Computed values

Calculations on La₂PtCu₃ [Fmmm, orthorhombic] with DFT-r2SCAN yield a reflectance at 450 nm of 48 %, a reflectance at 550 nm of 41 %, a reflectance at 633 nm of 50 % and a reflectance at 650 nm of 56 %.